Computed values

Crystal  Space group  Theory  Remark  Result
ZrSiC<sub>2</sub>  #186  r2SCAN  -  computed smallest direct gap 1.164 eV
ordered SnW<sub>0.5</sub>Mo<sub>0.5</sub>S<sub>4</sub>  #25  r2SCAN+rVV10  doubtful: it includes the strain energy of another functional's geometry  energy of formation -0.4 eV per atom